Calculated properties

HSE06 on r2SCAN geometries gives InGaZnO4 (space group R3m) doped with 1.4×10²¹ cm⁻³ Nb on 11.1% of the In sites (Ga/Zn layer-ordered crystal, periodic neutral dopants on C_s sites, pristine r2SCAN cell, no SOC) (remark: not checked against measurements; another form is close in energy, and other methods may prefer it) a mean energy of the lowest minority-spin Nb d level in the conduction band (above the valence band edge) of 5.03 eV, a bottom of the lowest minority-spin Nb d level in the conduction band (above the valence band edge) of 4.94 eV, a top of the lowest minority-spin Nb d level in the conduction band (above the valence band edge) of 5.12 eV, a filling of the lowest minority-spin Nb d level in the conduction band of 0.0 % and a share on Nb of the lowest minority-spin Nb d level in the conduction band of 71 %.